formula, system, method, remark, "EB(Hf 4f7/2) (adsorbate-free surface E_vac = 0, calibrated to one experimental line) [eV]"
amorphous HfO2 with 6.7 OH per nm², "surface Hf atom (bonded to 6 O, and to N of the adsorbate; 3.2 Å below the adsorbate-free surface's top heavy atom) beside intact adsorbed SiH3(NMe2), coverage 0.84 per nm²", HSE06 ΔSCF on r²SCAN+rVV10 geometries, "its lab check passed, but had no case like this; one small patch, and a learned potential made the glass; its calibration, in a metal, may not carry over; less sure for a transition metal in a compound", 20.76